formula & space group & measured & theory & result \\
\hline
URuSb$_2$ & P4/nmm & - & r²SCAN & volumetric mass density 10.56 g/cm^3; formation energy with respect to competing phases -16 meV per atom; cohesive energy per atom 4.73 eV per atom; D(E$_F$) 0.68 per eV per atom \\
Th$_2$InAs & P4/mmm & - & r²SCAN & volumetric mass density 9.04 g/cm^3; cohesive energy per atom 5.14 eV per atom; D(E$_F$) 0.433 per eV per atom \\
LuPtGa & Pnma & - & r²SCAN & volumetric mass density 13.14 g/cm^3; formation energy with respect to competing phases -72 meV per atom; cohesive energy per atom 5.47 eV per atom; D(E$_F$) 0.44 per eV per atom \\
Nd$_2$CuAgPb$_2$ & P3m1 & - & GGA-PBEsol & volumetric mass density 9.95 g/cm^3; D(E$_F$) 0.17 per eV per atom \\
Eu$_2$BN$_2$Cl & R-3m & - & r²SCAN & volumetric mass density 5.31 g/cm^3; formation energy with respect to competing phases -31 meV per atom; cohesive energy per atom 5.26 eV per atom; D(E$_F$) 0.04 per eV per atom \\
NbCoP & Pnma & - & r²SCAN & volumetric mass density 7.99 g/cm^3; cohesive energy per atom 5.73 eV per atom; D(E$_F$) 0.44 per eV per atom \\
MnBrCl & C2/m & - & r2SCAN+rVV10 & volumetric mass density 3.84 g/cm^3; formation energy with respect to competing phases 2 meV per atom; cohesive energy per atom 3.53 eV per atom \\
LiTl$_3$Cl$_6$ & Fm-3m & - & r2SCAN+rVV10 & volumetric mass density 5.38 g/cm^3; formation energy with respect to competing phases 18 meV per atom; cohesive energy per atom 2.95 eV per atom \\
LaOBr & P4/nmm & density 6.11 g/cm³ (PbFCl type, X-ray density from lattice constants, X-ray diffraction) & r²SCAN & volumetric mass density 5.95 g/cm^3; formation energy with respect to competing phases -161 meV per atom; cohesive energy per atom 6.00 eV per atom \\
AlOBr & Pmmn & - & r2SCAN+rVV10 & volumetric mass density 4.15 g/cm^3; formation energy with respect to competing phases 50 meV per atom; cohesive energy per atom 5.07 eV per atom \\
potassium hexafluoroplatinate(IV) (K$_2$PtF$_6$) & P4$_2$/m & - & r2SCAN+rVV10 & volumetric mass density 4.20 g/cm^3; cohesive energy per atom 3.83 eV per atom \\
RhPdCuSn & F-43m & - & r²SCAN & volumetric mass density 10.87 g/cm^3; formation energy with respect to competing phases 22 meV per atom; cohesive energy per atom 4.53 eV per atom; D(E$_F$) 0.58 per eV per atom \\
PbHgF6 & R-3 & - & r2SCAN+rVV10 & volumetric mass density 7.09 g/cm^3; formation energy with respect to competing phases 9 meV per atom; cohesive energy per atom 3.07 eV per atom \\
Tb$_2$Cu$_2$Te & P-6m2 & - & r²SCAN & volumetric mass density 8.19 g/cm^3; formation energy with respect to competing phases 0 meV per atom; D(E$_F$) 0.58 per eV per atom \\
LaGdBr6 & R3 & - & r2SCAN+rVV10 & volumetric mass density 4.32 g/cm^3; formation energy with respect to competing phases 76 meV per atom; cohesive energy per atom 4.31 eV per atom \\
ErPtIn & P-62m & - & r²SCAN & volumetric mass density 12.47 g/cm^3; formation energy with respect to competing phases -63 meV per atom; D(E$_F$) 0.67 per eV per atom \\
Hf$_2$Ge$_3$Se & Cmcm & - & r2SCAN+rVV10 & volumetric mass density 9.98 g/cm^3; formation energy with respect to competing phases 4 meV per atom; cohesive energy per atom 5.51 eV per atom; D(E$_F$) 0.19 per eV per atom \\
Si(NH$_2$)N & Pca2$_1$ & - & r2SCAN+rVV10 & volumetric mass density 2.19 g/cm^3; cohesive energy per atom 4.62 eV per atom \\
In2Hf4N3 & R3m & - & r²SCAN & volumetric mass density 11.84 g/cm^3; cohesive energy per atom 6.21 eV per atom; D(E$_F$) 0.306 per eV per atom \\
Y$_4$Co$_2$Ni$_2$Sn & Immm & - & r²SCAN & volumetric mass density 6.34 g/cm^3; formation energy with respect to competing phases 99 meV per atom; cohesive energy per atom 4.63 eV per atom; D(E$_F$) 0.44 per eV per atom \\
Pd$_8$Ag$_2$CAs & P4/mmm & - & r²SCAN & volumetric mass density 10.51 g/cm^3; cohesive energy per atom 4.19 eV per atom; D(E$_F$) 0.341 per eV per atom \\
Cu$_5$Ga$_3$S$_7$ & P1 & - & r²SCAN & volumetric mass density 4.59 g/cm^3; formation energy with respect to competing phases 53 meV per atom; cohesive energy per atom 3.81 eV per atom \\
K2Au & I4/mcm & - & GGA-PBE & volumetric mass density 3.63 g/cm^3; formation energy with respect to competing phases -16 meV per atom; cohesive energy per atom 1.80 eV per atom; D(E$_F$) 0.43 per eV per atom \\
In2Ge3Te3O18 & P-3c1 & - & r²SCAN & volumetric mass density 6.04 g/cm^3; formation energy with respect to competing phases 42 meV per atom; cohesive energy per atom 4.28 eV per atom \\
Zr2Ni2SnSb & P-4m2 & - & r²SCAN & volumetric mass density 7.86 g/cm^3; formation energy with respect to competing phases -3 meV per atom; cohesive energy per atom 5.16 eV per atom; D(E$_F$) 0.39 per eV per atom \\
KCu2S2 & I4/mmm & - & GGA-PBE & volumetric mass density 3.88 g/cm^3; formation energy with respect to competing phases -12 meV per atom; cohesive energy per atom 3.38 eV per atom; D(E$_F$) 0.63 per eV per atom \\
HoRhSi$_3$ & I4mm & - & r²SCAN & volumetric mass density 7.01 g/cm^3; formation energy with respect to competing phases 22 meV per atom; D(E$_F$) 0.28 per eV per atom \\
ScIr6P4 & P-6 & - & r²SCAN & volumetric mass density 13.74 g/cm^3; formation energy with respect to competing phases 90 meV per atom; cohesive energy per atom 6.15 eV per atom; D(E$_F$) 0.39 per eV per atom \\
Ba$_2$PdTe & R-3m & - & r2SCAN+rVV10 & volumetric mass density 5.50 g/cm^3; cohesive energy per atom 4.06 eV per atom \\
HgWO4 & C2/c & density 9.212 g/cm³ (monoclinic) & r2SCAN+D4 & volumetric mass density 9.19 g/cm^3; formation energy with respect to competing phases 6 meV per atom \\
Fe$_3$Pd$_2$CuSb$_3$ & Pm & - & r²SCAN & volumetric mass density 8.95 g/cm^3; formation energy with respect to competing phases 232 meV per atom; cohesive energy per atom 3.73 eV per atom; D(E$_F$) 0.40 per eV per atom \\
Ba$_2$IrGa & Pnma & - & r²SCAN & volumetric mass density 7.01 g/cm^3; cohesive energy per atom 3.98 eV per atom; D(E$_F$) 0.638 per eV per atom \\